Computed values

DFT (r2SCAN) run on O-deficient site (V_O) with added S close to the a-SiO2/a-InGaZnO4 interface, z = 1.2 Å into amorphous InGaZnO4, with z = 0 at interface 2 (remark: one site in one model; includes a wider rearrangement of the stack; a lower structure may be missing; not checked against measurements) finished: passivation reaction energy (negative if exothermic) exchanging atoms with orthorhombic S8 (Fermi level at mid-gap of amorphous InGaZnO4) = -0.95 eV, passivation energy by reaction with H2S and release of H2, negative if exothermic, Fermi level at midgap of amorphous InGaZnO4 = -0.67 eV
HISS run on O-deficient site (V_O) with added S close to the a-HfO2/a-InGaZnO4 interface, z = 0.8 Å into amorphous InGaZnO4, with z = 0 at interface 1 (remark: one site in one model; a nearby site is lower; a lower state of another sort isn't counted; includes a wider rearrangement of the stack; a lower structure may be missing; the passivant doesn't stay bonded at the defect; not checked against measurements) finished: passivation reaction energy (negative if exothermic) exchanging atoms with orthorhombic S8 (Fermi level at mid-gap of amorphous InGaZnO4) = -1.75 eV, passivation energy by reaction with H2S and release of H2, negative if exothermic, Fermi level at midgap of amorphous InGaZnO4 = -1.25 eV
hybrid DFT (HSE06) run on Si dangling bond (backed by three O) with added S near the interface of SiO2 on Si(001), z = 3.1 Å into amorphous SiO2, with z = 0 at interface 1 (remark: one site in one model; the site was built around H, so may be tight; a lower structure may be missing; not checked against measurements) finished: passivation reaction energy (negative if exothermic) exchanging atoms with orthorhombic S8 (Fermi level at mid-gap of Si) = -1.51 eV, passivation reaction energy (negative if exothermic) from H2S, releasing H2 (Fermi level at mid-gap of Si) = -1.08 eV
DFT (r2SCAN) run on complex of one oxygen vacancy and one added sulfur atom near the boundary between an amorphous Al2O3 film and bixbyite-phase In2O3(001), site in bixbyite In2O3, depth 0.0 Å, origin at interface 1 (remark: one site in one model; not checked against measurements) finished: passivation reaction energy (negative if exothermic) exchanging atoms with orthorhombic S8 (Fermi level at mid-gap of bixbyite In2O3) = -0.90 eV, passivation reaction energy (negative if exothermic) from H2S, releasing H2 (Fermi level at mid-gap of bixbyite In2O3) = -0.62 eV
HISS run on O-deficient site (V_O) with added S close to the a-Al2O3/a-InGa3Zn2O8 interface, z = 0.3 Å into amorphous InGa3Zn2O8, with z = 0 at interface 1 (remark: one site in one model; includes a wider rearrangement of the stack; a lower structure may be missing; an unsure charge correction; not checked against measurements) finished: passivation reaction energy (negative if exothermic) exchanging atoms with orthorhombic S8 (Fermi level at mid-gap of amorphous InGa3Zn2O8) = 0.00 eV, passivation energy by reaction with H2S and release of H2, negative if exothermic, Fermi level at midgap of amorphous InGa3Zn2O8 = 0.50 eV
hybrid DFT (HSE06) run on an O vacancy with added S near the interface of amorphous Al2O3 on amorphous InGaZnO4, 5.1 Å into the amorphous Al2O3 from interface 1 (remark: one site in one model; a nearby site is lower; a lower state of another sort isn't counted; a lower structure may be missing; includes a wider rearrangement of the stack; not checked against measurements) finished: passivation reaction energy (negative if exothermic) exchanging atoms with orthorhombic S8 (Fermi level at mid-gap of amorphous InGaZnO4) = 0.36 eV, passivation energy by reaction with H2S and release of H2, negative if exothermic, Fermi level at midgap of amorphous InGaZnO4 = 0.78 eV
DFT (r2SCAN) run on O-deficient site (V_O) with added S close to the a-Al2O3/a-In3GaZn2O8 interface, z = 0.4 Å into amorphous In3GaZn2O8, with z = 0 at interface 1 (remark: one site in one model; a lower structure may be missing; the passivant doesn't stay bonded at the defect; includes a wider rearrangement of the stack; an unsure charge correction; not checked against measurements) finished: passivation reaction energy (negative if exothermic) exchanging atoms with orthorhombic S8 (Fermi level at mid-gap of amorphous In3GaZn2O8) = 0.30 eV, passivation energy by reaction with H2S and release of H2, negative if exothermic, Fermi level at midgap of amorphous In3GaZn2O8 = 0.58 eV
DFT (r2SCAN) run on Si4O5N2/Si(001) interface, Si dangling bond (backed by three Si, a centre of the Pb family) with added S near the interface, 0.9 Å from interface 1 on the Si side (remark: one site in one model; the site was built around H, so may be tight; a lower structure may be missing; the passivant also bonds to other atoms; includes a wider rearrangement of the stack; not checked against measurements) finished: passivation reaction energy (negative if exothermic) exchanging atoms with orthorhombic S8 (Fermi level at mid-gap of Si) = -0.53 eV, passivation reaction energy (negative if exothermic) from H2S, releasing H2 (Fermi level at mid-gap of Si) = -0.25 eV